Simulation summary

Q: What does r2SCAN give for Cs2TeF6 [Fm-3m]?
A: The total magnetic moment per atom is 0.00 μB per atom.

Task: estimate the r2SCAN+rVV10 result for YSc7C6 [R3].
Answer: total magnetic moment per atom 0.00 μB per atom

Task: estimate the r2SCAN result for PdCu6 [R-3m].
Answer: total magnetic moment per atom 0.00 μB per atom

Task: estimate the r2SCAN+rVV10 result for Ba2MgIr2 [Immm] (remark: the magnetic order is undecided).
Answer: total magnetic moment per atom 0.00 μB per atom

Task: estimate the PBEsol result for Zr2VAl3 [R-3m].
Answer: total magnetic moment per atom 0.00 μB per atom

Task: estimate the r2SCAN+rVV10 result for K(HNO3)2(NO3) [P1].
Answer: total magnetic moment per atom 0.00 μB per atom

Task: estimate the r2SCAN result for ScNi4Sn [F-43m].
Answer: total magnetic moment per atom 0.00 μB per atom

Task: estimate the r2SCAN+rVV10 result for CsC7Te [R-3].
Answer: total magnetic moment per atom 0.00 μB per atom